Calculated properties

* wurtzite InP (P6_3mc, no. 186): LDA GH 33.43 GPa, aggregate Young's modulus Y (VRH) 86.63 GPa, elastic modulus C11 118.9 GPa, elastic modulus C12 51.90 GPa, elastic modulus C13 39.18 GPa [measured: InP (F-43m): Young's modulus = 86 GPa; InP (zincblende, F-43m): shear modulus = 36.5 GPa (isotropic polycrystal average)]
* RuCo8Ni (P3m1): PET-OMat-S (machine-learned potential) GH 97.21 GPa, aggregate Young's modulus Y (VRH) 246.8 GPa, elastic modulus C11 325.3 GPa, elastic modulus C12 128.0 GPa, elastic modulus C13 91.24 GPa, elastic modulus C33 333.0 GPa